Computed values

## reaction Rh(hfac)(CO)2(g) + 7/4 O3(g) → Rh(s) + 5/4 CF4(g) + 23/4 CO(g) + 7/4 O2(g) + HF(g), hfac: hexafluoroacetylacetonate
optB88-vdW//rev-vdW-DF2 results
remark: this method missed its lab check, putting depositions too far uphill
ΔE_el for the reaction: -1.93 eV
ΔG at 200 °C with each gas at 1 bar: -7.48 eV
ΔG at 300 °C with each gas at 1 bar: -8.54 eV
ΔG at 400 °C with each gas at 1 bar: -9.59 eV

## reaction 1/3 [CuI]3(g) + 1/8 Si2H6(g) → Cu(s) + 1/4 SiI4(g) + 3/8 H2(g)
r2SCAN+rVV10//rev-vdW-DF2 results
remark: this method missed its lab check, putting depositions too far uphill
ΔE_el for the reaction: -0.69 eV
ΔG at 200 °C with each gas at 1 bar: -0.67 eV
ΔG at 300 °C with each gas at 1 bar: -0.67 eV
ΔG at 400 °C with each gas at 1 bar: -0.67 eV

## overall reaction WF6(g) + (3/2) (CH3)3CNH2(g) → W(s) + (9/8) CH3C(CH2)CH3(g) + (3/2) HCN(g) + 6 HF(g)
optB88-vdW//rev-vdW-DF2 results
remark: this method missed its lab check, putting depositions too far uphill
ΔE_el for the reaction: 7.66 eV
ΔG at 200 °C with each gas at 1 bar: 2.87 eV
ΔG at 300 °C with each gas at 1 bar: 1.97 eV
ΔG at 400 °C with each gas at 1 bar: 1.06 eV

## reaction Zr(CH3)2Cp2(g) + 2/3 Si3H8(g) → ZrSi2(s) + CpH(g) + 7/2 C2H4(g) + 2/3 H2(g)
r2SCAN+rVV10//rev-vdW-DF2 results
remark: this method missed its lab check, putting depositions too far uphill
ΔE_el for the reaction: 1.24 eV
ΔG at 200 °C with each gas at 1 bar: -0.92 eV
ΔG at 300 °C with each gas at 1 bar: -1.39 eV
ΔG at 400 °C with each gas at 1 bar: -1.84 eV

## reaction 2 HfSi(s) + Si2H6(g) → 2 HfSi2(s) + 3 H2(g)
RPBE//rev-vdW-DF2 results
remark: not checked against measurements
ΔE_el for the reaction: -0.16 eV
ΔG at 200 °C with each gas at 1 bar: -1.17 eV
ΔG at 300 °C with each gas at 1 bar: -1.35 eV
ΔG at 400 °C with each gas at 1 bar: -1.54 eV

## the reaction 1/2 [ScBr3]2(g) + 5/2 SiH3N(CH3)2(g) → ScSi(s) + 5/2 CH3NCH2(g) + 3/2 SiBr2(g) + 5 H2(g)
RPBE//rev-vdW-DF2 results
remark: this method missed its lab check, putting depositions too far uphill
ΔE_el for the reaction: 6.35 eV
ΔG at 200 °C with each gas at 1 bar: 2.05 eV
ΔG at 300 °C with each gas at 1 bar: 1.30 eV
ΔG at 400 °C with each gas at 1 bar: 0.53 eV

## reaction Ni(iPr-dad)2(g) + 2 H2(g) + 2 SiH4(g) → NiSi2(s) + 8 C2H4(g) + 4 NH3(g), iPr-dad: 1,4-diisopropyl-1,4-diazabutadiene
optB88-vdW//rev-vdW-DF2 results
remark: this method missed its lab check, putting depositions too far uphill
ΔE_el for the reaction: 2.00 eV
ΔG at 200 °C with each gas at 1 bar: -3.56 eV
ΔG at 300 °C with each gas at 1 bar: -4.78 eV
ΔG at 400 °C with each gas at 1 bar: -5.97 eV

## reaction Cu(P(CH3)3)(acac)(g) + 3 Al(CH3)3(g) → CuAl2(s) + Al(acac)(CH3)2(g) + P(CH3)3(g) + 7 CH3(g), acac: acetylacetonate
optB88-vdW//rev-vdW-DF2 results
remark: this method missed its lab check, putting depositions too far uphill
ΔE_el for the reaction: 9.73 eV
ΔG at 200 °C with each gas at 1 bar: 6.15 eV
ΔG at 300 °C with each gas at 1 bar: 5.53 eV
ΔG at 400 °C with each gas at 1 bar: 4.92 eV

## Mo(C6H6)2(g) + 8 SiHCl3(g) → MoSi2(s) + 2 C6H6(g) + 6 SiCl4(g) + 4 H2(g)
rev-vdW-DF2 results
remark: this method missed its lab check, putting depositions too far uphill
ΔE_el for the reaction: -2.87 eV
ΔG at 200 °C with each gas at 1 bar: -4.16 eV
ΔG at 300 °C with each gas at 1 bar: -4.40 eV
ΔG at 400 °C with each gas at 1 bar: -4.63 eV

## reaction Co(EtCp)2(g) + Si2Cl6(g) + 8 H2(g) → CoSi2(s) + 7 C2H4(g) + 6 HCl(g)
RPBE//rev-vdW-DF2 results
remark: this method missed its lab check, putting depositions too far uphill
ΔE_el for the reaction: 3.18 eV
ΔG at 200 °C with each gas at 1 bar: 0.59 eV
ΔG at 300 °C with each gas at 1 bar: -0.04 eV
ΔG at 400 °C with each gas at 1 bar: -0.65 eV

## reaction 3 Hf(N(CH3)2)4(g) + 9/2 N2H4(g) → Hf3N4(s) + 12 CH3NCH2(g) + 15/2 H2(g) + 5 NH3(g)
r2SCAN+rVV10//rev-vdW-DF2 results
remark: this method missed its lab check, putting depositions too far uphill
ΔE_el for the reaction: 3.65 eV
ΔG at 200 °C with each gas at 1 bar: -9.90 eV
ΔG at 300 °C with each gas at 1 bar: -12.18 eV
ΔG at 400 °C with each gas at 1 bar: -14.47 eV

## the reaction Ir(hfac)(CO)2(g) + 5/2 H2(g) + 5 O2(g) → Ir(s) + 7 CO2(g) + 6 HF(g), hfac: hexafluoroacetylacetonate
rev-vdW-DF2 results
remark: this method missed its lab check, putting depositions too far uphill
ΔE_el for the reaction: -24.54 eV
ΔG at 200 °C with each gas at 1 bar: -27.31 eV
ΔG at 300 °C with each gas at 1 bar: -27.96 eV
ΔG at 400 °C with each gas at 1 bar: -28.60 eV